Calculated properties

When a Ga atom (bonded to 4 O at 1.80 to 1.88 Å) in amorphous mixed oxide of indium, gallium and zinc in the atomic proportions 1:4:1 (no defects, quench #2) is calculated with LAK on r2SCAN geometries (remark: such values missed their lab check; a learned potential made the glass; the sign means little, as η is near 1), the ⁷¹Ga quadrupole coupling C_Q (eQV_zz/h) is 14.2 MHz.

We ran detailed balance with unit sticking on r2SCAN+rVV10//rev-vdW-DF2 on Al(C2H5)Br2 adsorbed on Al-terminated Al3Ti(110) (remark: the same calculation in rev-vdW-DF2 missed its lab check on binding energies; some starts fell apart, so it may be short-lived) and found that its log10 k$_{des}$ (s⁻¹) at 200 °C is -3.0, its log10 k$_{des}$ (s⁻¹) at 300 °C is 0.6 and its log10 k$_{des}$ (s⁻¹) at 400 °C is 3.0.

We ran RPBE on Ni at the Mo(110)/β-Si$_3$N$_4$(0001) coincidence interface (1.05 nm² of interface per solute atom, surface cell ratio 15:2, relative rotation 19.5°, residual Si$_3$N$_4$ strain 3.6% / 1.5%) (remark: the same calculation in r2SCAN missed its lab check; an idealized interface, with no sites tried inside the Si3N4; the fracture surfaces are metastable) and found that its Rice-Wang change in work of separation per solute atom, solute on the Mo fracture surface (negative if embrittling) is 0.71 eV.

When an O atom (bonded to 1 In, 2 Ga and 1 Zn; 3.59 Å from the defect) at an O vacancy holding one H (charge +1; as H on metal; the missing O was bonded to 2 In, 1 Ga and 1 Zn; nearest metals In at 2.1 Å, In at 2.2 Å, Ga at 2.2 Å, Zn at 2.6 Å and Zn at 3.6 Å) in amorphous In-Ga-Zn oxide (In:Ga:Zn = 1:3:2) is calculated with LAK on r2SCAN geometries (remark: such values missed their lab check; a learned potential made the glass), the ¹⁷O C_Q is 2.43 MHz.

We ran PBEsol ΔSCF on r2SCAN+rVV10 geometries on a surface Ru atom (bonded to H and 9 Ru; level with the adsorbate-free surface's top heavy atom; one of 2 alike) beside the adsorbed product of the step Me* → CH2* + H* (earlier: Me is adsorbed alone) on bare Ru(0001) slab (surface coverage 0.99 nm⁻²) (remark: the product may have lower forms) and found that its Ru 3d5/2 core-level binding energy relative to E$_F$ (calibrated against one experimental peak) is 279.71 eV and its Ru 3d5/2 core-level shift with respect to the substrate line is -0.28 eV.

We ran DFT-r2SCAN on a Ga atom (bonded to 4 O; 3.87 Å from the defect) at an O vacancy (charge 0; the missing O was bonded to 2 In, 1 Ga and 1 Zn; nearest metals Zn at 1.5 Å, In at 1.9 Å, Ga at 2.1 Å, In at 3.0 Å and Ga at 3.6 Å) in InGaZnO$_4$ (amorphous, quench rate = 3 K/ps) (remark: not checked against measurements; a learned potential made the glass; includes a lasting rearrangement of the glass; with the core hole its sign may differ) and found that its Ga 1s binding energy shift in the initial-state approximation, relative to the Ga mean in the pristine film is 0.39 eV and its initial-state contribution to the Ga 1s binding energy shift, referenced to the same atom with no defect present is 0.40 eV.

When the intermediate in the aqueous cleavage of the Hf-O bond of Hf(OH)3-OAl(OH)2(H2O) (a cluster model of doped or mixed HfO2) by HF (3 further explicit waters, etchant at 1 mol/L, a path on which the metal first binds the new group; at this point: with the bond whole and a new group other than water on the metal) is calculated with B3LYP-D4/C-PCM, the Hf-O bond distance (bond to the leaving group) is 2.215 angstrom, the new-bond length d(Hf–F) is 1.989 angstrom and the angle of the new bond relative to the bond to the leaving group is 90 °.

When Cl atom elimination from GeCl$_2$(OH) upon gas-phase electron capture to leave the GeCl(OH)⁻ anion is calculated with CCSD(T)//ωB97X-D3(BJ) (remark: not checked against measurements), the thermochemical threshold E$_{th}$(0 K) is 1.00 eV.

When the V_O+H complex in a-InGaO with In:Ga = 1:1 (charge state -1, H bonded to Ga (1.58 Å) and In (2.02 Å), closest O 2.51 Å away from H) is calculated with DFT-r2SCAN (remark: a learned potential made the glass; this method's wavenumbers just missed their lab check), the highest harmonic wavenumber of H is 1809 cm⁻¹ and the Bader charge of H is -0.49 e.

We ran RPBE//r2SCAN+rVV10 on the etch step (*NH)(*O)SiF2 + HF(g) + H2O(g) → (*O)SiF3···*NH2 + H2O(g) (HF adding across the Si-N back bond, with H2O as the proton's relay; once the site has reacted with 1 HF) on amorphous Si$_2$N$_2$O terminated with 1.7 NH$_2$, 3.4 OH and 3.4 NH groups per nm² (Si center with initial d(Si–F) = 1.58, 1.60 Å, d(Si–O) = 1.62 Å and d(Si–N) = 1.68 Å, cell area 1.18 nm²) (remark: not checked against measurements; one patch of a glass that a learned potential made; one site of one small amorphous model; the surface is metastable, as it has a lower form) and found that its energy change on co-adsorbing the two unreacted molecules (negative means bound) is -0.54 eV.

When a pair made of the hydrogen interstitial and the hydrogen interstitial in monoclinic zirconia (q = 0) is calculated with DFT-r2SCAN (remark: such values missed their lab check), the initial-state O 1s core-level binding energy shift relative to the pristine crystal for an atom 4.7 Å from the defect center is 0.06 eV and the initial-state O 1s core-level binding energy shift relative to the pristine crystal for an atom 4.8 Å from the defect center is 0.06 eV.

We ran HSE06 on r2SCAN geometries on Ga-doped SiGe (F-43m, 7.3×10²⁰ cm⁻³, 3.12% of Ge sites substituted) (ordered alloy, neutral dopants in a periodic supercell, undoped r2SCAN lattice parameters, without SOC) (remark: not checked against measurements) and found that its position of the L conduction-band minimum relative to E$_c$ before doping is 0.427 eV and its conduction valley shift (E$_L$ − E$_c$)_doped − (E$_L$ − E$_c$)_undoped is 0.014 eV.

When Cu$_5$As$_2$ (Ibam) (r2SCAN cell and atomic positions, with b > a > c) is calculated with LAK, the (ρ₀λ)_a, constant mean free path is 13.9 ×10⁻¹⁶ Ω m², the ρλ along the b axis at constant λ is 15.3 ×10⁻¹⁶ Ω m², the (ρ₀λ)_c, constant mean free path is 14.5 ×10⁻¹⁶ Ω m² and the resistivity-mean free path product ρλ in the constant-λ approximation (from the orientationally averaged conductivity) is 14.5 ×10⁻¹⁶ Ω m².

We ran scalar-relativistic Hartree-Fock on the Ne + I system (two neutral atoms in free space) (lowest electronic state found, head-on collision, vs. center-of-mass energy) (remark: not checked against measurements) and found that its distance of closest approach r$_0$ at E = 1000 eV is 0.506 angstrom and its distance of closest approach r$_0$ at E = 3000 eV is 0.336 angstrom.

We ran DFT-r2SCAN on an extra Al atom in amorphous SiOCN with 11% H (charge +3, mean over cells' lowest sites) (remark: this method missed its lab check; the glass is a bond-switching model) and found that its minimum interatomic distance to Al is 1.73 angstrom.

We ran CCSD(T)//ωB97X-D3(BJ) on the gas-phase dissociative electron attachment e⁻ + ZnMe(vinyl) → ZnMe + C2H3⁻ (remark: not checked against measurements) and found that its thermochemical threshold E$_{th}$(0 K) is 2.93 eV.

We ran ωB97M-V//PBE0-D3(BJ) on the gas-phase reaction NiCl2(PMe3)2 → NiCl2(PMe3) + PMe3 (remark: this method missed its lab check; unsure, as CCSD(T) disagrees; a ground state's spin is unsure) and found that its DH_298 (bond dissociation enthalpy) is 127.9 kJ/mol, its reaction free energy at 298 K and 1 bar is 64 kJ/mol, its reaction free energy at 500 K and 1 bar is 21 kJ/mol and its reaction free energy at 700 K and 1 bar is -21 kJ/mol.

When PdAl2 (Fm-3m) (r2SCAN structure) is calculated with LAK + Boltzmann transport with a constant mean free path (remark: not checked against measurements), the orbital contribution to the transverse MR ratio (3-axis avg., B·λ = 100 T·nm) is 0.44 %, the orbital contribution to the transverse MR ratio (3-axis avg., B·λ = 1000 T·nm) is 15 %, the longitudinal orbital MR (three-axis average, field × mean free path = 100 T nm) is 0.27 % and the longitudinal orbital MR (three-axis average, field × mean free path = 1000 T nm) is 8.7 %.

When F migration by the vacancy mechanism in HfSiO4 (I41/amd) (path: the lowest for long-range travel, on O's site, paired with a vacancy of O, charge +1) is calculated with DFT-HSE06 (remark: a rival form or path lies close; not checked against measurements), the volume of migration, defined as +∂E$_m$/∂p is 0.4 Å^3, the biaxial strain sensitivity of the activation energy for migration, (001) plane, tension positive is -25 meV/%, the lowest (signed) strain coefficient of the migration energy among orientations, under uniaxial tension along [100] is -25 meV/% and the max. dE_m/dε over orientations (uniaxial stress ∥ [100], tensile ε > 0) is 2 meV/%.

We ran transition-state theory on HSE06-D3(BJ)//r2SCAN+rVV10 with a ωB97M-V cluster correction on the reaction GeH3SiH3(g) → GeH2SiH3* + H* (dissociative adsorption) at two bonded surface atoms (bare Si and bare Si) on otherwise hydrogen-covered (110) surface of silicon (1.25 nm² supercell) (remark: r2SCAN+rVV10 missed its lab check on barriers) and found that its log10(k/s⁻¹) from the adsorbed state at 800 °C is 10.4 and its log10(k/s⁻¹) from the adsorbed state at 1000 °C is 10.8.

When an O atom (bonded to 2 Ti at 1.73 to 2.19 Å and 1 Hf at 2.10 Å; 3.0 Å from the defect's centre; 2.1 Å into the monoclinic HfO2(010) from the electrode's outer plane) at Al on Hf's site (3.4 Å into the monoclinic HfO2(010) from the electrode's outer plane) in a stack of m-HfO$_2$(010) with TiN(001) top and bottom electrodes and 7.5 additional O atoms per nm² is calculated with r2SCAN ΔSCF (remark: atoms' shifts narrowly missed their lab check; one small model of the interface; the oxide's binding energies are probably too high), the O 1s core-level binding energy referenced to E$_F$ and calibrated against one experimental peak is 529.79 eV.

When an N atom (in a molecule with no bond to the surface; bonded to 2 C and Si) of intact adsorbed SiH(NMe2)3 on amorphous SiO2 with 4.1 OH per nm² (coverage 0.69 per nm²) is calculated with HSE06 ΔSCF on r2SCAN+rVV10 geometries (remark: not checked against measurements; one small patch, and a learned potential made the glass; the surface is metastable, as it has a lower form), the N 1s binding energy shift with respect to N bound to 2 C and one Si in gaseous tris(dimethylamino)silane is 0.21 eV.

We ran optB88-vdW//r2SCAN+rVV10 on the reaction Hf(NMe2)4 → C8H23HfN4* + H* (by C-H scission; Hf(NMe2)4 = tetrakis(dimethylamido)hafnium) at a full inhibitor layer of acetylacetone (enol) (bound by Hacac → C5H7O2* + ½ H2; 3.3 per nm²) on bare Mo(110) (1.54 nm² cell) (remark: not checked against measurements; a product has no bond to the surface, and might desorb) and found that its reaction energy from the separated reactants to the adsorbed products is 0.27 eV.

We ran DFT-r2SCAN on an O atom (bonded to 1 In and 3 Zn; 3.18 Å from the defect) at an O vacancy holding two H (charge +2; as one H on metal and a hydroxyl; the missing O was bonded to 2 In and 2 Zn; nearest metals Zn at 1.9 Å, In at 2.0 Å, In at 2.3 Å, Zn at 3.0 Å and Zn at 3.5 Å) in amorphous oxide of In and Zn in the atomic ratio 1:2 (remark: not checked against measurements; a learned potential made the glass; without the cell's charged background, about 0.2 eV higher per unit of positive charge; with the core hole its sign may differ) and found that its O 1s binding energy shift in the initial-state approximation, relative to the O mean in the pristine film is 0.62 eV and its initial-state contribution to the O 1s binding energy shift, referenced to the same atom with no defect present is 0.08 eV.

When gaseous Si(SiCl3)Cl (name: chloro(trichlorosilyl)silicon) is calculated with ωB97M-V without VV10//ωB97X-D3(BJ) (remark: not checked against measurements), the electronic contribution to the mean static polarizability is 16.7 Å^3.

We ran a mean-field microkinetic model on rev-vdW-DF2 (worse than guessing on published processes) on thermally activated ALD of PtSi using PtCl2(CO)2/SiH3Cl cycles on PtSi(011) terminated by silicon (cell edges b < a < c) (doses: 10 Pa for 2 s then 100 Pa for 10 s, with 5 s purges) (remark: this model missed its lab check; growth from the precursor alone may be false; the model has no sink for the precursor's carbon, so any that stays limits growth; no sign that the precursor is stable; some by-products' volatility is assumed; saturation is unsure, as dense layers rebuild the surface; rests on which adsorbates are assumed to crowd each other; a dose's limit may be the assumed depth at some temperatures) and found that its upper edge of the ALD window within the scanned range of 50 to 400 °C is 400 °C.

When GaN, layered hexagonal, buckling suppressed by constraint, La dopant on 33.3% of cation sites (pinned to the wurtzite polymorph's (0001) surface mesh, biaxial in-plane strain of 0%, cation disorder from a single Ga$_{32}$La$_{16}$N$_{48}$ SQS) is calculated with DFT (LDA) (remark: the same calculation in HSE06 missed its lab check), the calculated band gap (counting any defect levels) is 0.9 eV.

We ran DFT-PBEsol on the band of the bend of OH bonded to two Al (the 2nd highest in wavenumber of 3 such; one mode per cell) at the reacting site before the step O-H* + MoF6 → O-MoF5* + HF on hydroxylated α-Al$_2$O$_3$(0001) (15.3 bridging OH/nm²) (cell area 1.4 nm²) (remark: such values missed their lab check in r2SCAN+rVV10; less sure, as it couples to atoms that were held) and found that its ω$_{harm}$ is 783 cm⁻¹.

We ran B2GP-PLYP-D3(BJ)//ωB97X-D3(BJ) on gaseous ZnH(NH2) (name: amidohydridozinc) (remark: not checked against measurements; more diffuse functions might bind the anion more; the ion is at best metastable) and found that its adiabatic electron affinity (EA_a) is -0.42 eV and its anion VDE is 0.19 eV.

When the gas-phase reaction GeH3Ph → GeH2 + C6H6 is calculated with r2SCAN-D4//PBE0-D3(BJ) (remark: not checked against measurements), the one-step enthalpy of the transition state relative to the reactants at 298 K is 213.6 kJ/mol.

When the reaction Mg(C5H5)2(g) + H* → MgC5H5* + C5H6(g) (exchange with a surface group; the molecule's C atom bonds to the surface group's H atom, and the rest of the molecule stays on the surface) at a surface Ga atom on Al$_{0.25}$Ga$_{0.75}$N(0001):H (75% H coverage of the top-layer atoms, lateral cell area 1.04 nm²) is calculated with r2SCAN+rVV10 (remark: one random arrangement of the alloy; other bonds change too), the zero-point vibrational contribution to the energy of reaction, from isolated reactants to isolated products is 0.04 eV.

When the removal of one surface atom as InCl3(g) on initially bare (110)-oriented InP after a surface uptake of 6.1 × 10¹⁴ HCl/cm² (1.47 nm² surface cell) is calculated with r2SCAN+rVV10 (remark: not checked against measurements; a rebuilt layer, which a real surface needn't reach; an upper bound), the energy cost of removal at the easiest site found, with any ligands abstracted from the surface is 3.60 eV.